First-principles data

O_i near the Al2SiO5/GaN(0001) interface, 5.4 Å into the GaN from interface 2, the N face, (000-1), of GaN against Al2SiO5, bonded to 4 Ga at charge +2, bonded to 3 Ga at charge -2 by HSE06 (remark: one site in one model; one charge is only metastable; this method missed its lab check; includes rebonding) -> vertical level above valence band of GaN (charge -1 to 0) 0.69 eV, relaxation energy after the vertical transition (charge -1 to 0) 2.90 eV, mass-weighted displacement ΔQ between the charge states (0/-1) 5.6 amu^½ Å
Ga vacancy point defect near the junction of GaN(0001) and Al0.25Ga0.75N lattice-coherent with it in the plane, 1.6 Å into GaN from interface 2, N-face GaN (000-1) / Al0.25Ga0.75N, 4-fold N coordination by HSE06 (remark: one site in one model; this method missed its lab check) -> vertical level above valence band of GaN (charge -1 to -2) 2.42 eV, relaxation energy after the vertical transition (charge -1 to -2) 0.61 eV, vertical level above valence band of GaN (charge -2 to -1) 1.26 eV, relaxation energy after the vertical transition (charge -2 to -1) 0.55 eV, mass-weighted displacement ΔQ between the charge states (-1/-2) 1.8 amu^½ Å
gallium vacancy near the interface of HfO2 with the (0001) surface of GaN, 0.9 Å deep in GaN from interface 1, the Ga-polar (0001) face of GaN in contact with HfO2, coordinated by 3 N and 1 O by HSE06 (remark: one site in one model; the defect moves or rebonds away from this site; includes a wider rearrangement of the stack; not converged with the cell's size; this method missed its lab check; includes rebonding) -> vertical level above valence band of GaN (charge +2 to +1) 3.82 eV, relaxation energy after the vertical transition (charge +2 to +1) 1.94 eV, vertical level above valence band of GaN (charge +1 to +2) 0.67 eV, relaxation energy after the vertical transition (charge +1 to +2) 1.20 eV, mass-weighted displacement ΔQ between the charge states (+2/+1) 28.4 amu^½ Å
substitutional Ga on the Si site near the interface of SiO2 on the polar faces of GaN, depth 2.0 Å in a-SiO2 from interface 1 with the Ga face (0001) of GaN, site with 4 O neighbours by HSE06 (remark: one site in one model; this method missed its lab check) -> vertical level above valence band of GaN (charge 0 to -1) 2.38 eV, relaxation energy after the vertical transition (charge 0 to -1) 1.43 eV, vertical level above valence band of GaN (charge -1 to 0) 0.04 eV, relaxation energy after the vertical transition (charge -1 to 0) 0.91 eV, mass-weighted displacement ΔQ between the charge states (0/-1) 4.4 amu^½ Å
Ga on Al's site near the interface of Al2O3 on GaN(0001), 4.8 Å into the amorphous Al2O3 from interface 1, the Ga face, (0001), of GaN against Al2O3, at a site bonded to 4 O by HSE06 (remark: one site in one model; a metastable level; this method missed its lab check; includes rebonding) -> vertical level above valence band of GaN (charge -2 to -1) 1.18 eV, relaxation energy after the vertical transition (charge -2 to -1) 1.78 eV, mass-weighted displacement ΔQ between the charge states (-1/-2) 14.3 amu^½ Å
interstitial H near the interface of pseudomorphic Al0.5Ga0.5N on GaN(0001), 5.3 Å into the GaN from interface 1, the Ga face, (0001), of GaN against Al0.5Ga0.5N, bonded to 1 N at charge +1, bonded to 3 Ga at charge -1 by HSE06 (remark: one site in one model; one charge is only metastable; its depth differs with its charge; this method missed its lab check; includes rebonding) -> vertical level above valence band of GaN (charge 0 to +1) 0.04 eV, relaxation energy after the vertical transition (charge 0 to +1) 3.75 eV, mass-weighted displacement ΔQ between the charge states (+1/0) 7.5 amu^½ Å